{"formula": "Ti4Ge3", "sg": "I-43d", "xc": "DFT-PBEsol", "crystal density [g/cm³]": 6.12, "ΔE vs. competing phases [meV per atom]": 77, "total DOS at the Fermi energy [per eV per atom]": 0.91}
{"formula": "AlGaIn2N4", "sg": "#160", "xc": "r2SCAN+rVV10", "formation energy from the elements [eV atom⁻¹]": -0.56}
{"formula": "NaSr3O3F", "sg": "I-43m", "xc": "DFT-PBEsol", "crystal density [g/cm³]": 4.51}
{"formula": "Ga11ZnHfAs13", "sg": "#1", "xc": "r2SCAN+rVV10", "shear elastic modulus [GPa]": 39, "modulus of elasticity in tension [GPa]": 99}